Calculated properties

| Crystal | Space group | Method | Result |
|---|---|---|---|
| RuRhGa₂ | Fm3̄m | LAK | volume per atom 14.1 Å^3/atom |
| Y₃ZnCu₂ | P4/mmm | DFT (PBEsol) | softest optical mode frequency at q = 0 (negative if unstable) 73.29 cm^-1; 300 K lattice-scattering resistivity in the basal plane 30.93 μΩ cm; phonon-limited electrical resistivity ρ_c at room temperature 38.41 μΩ cm; EPC constant λ 0.423; electronic mean free path ℓ at room temperature 4.421 nm |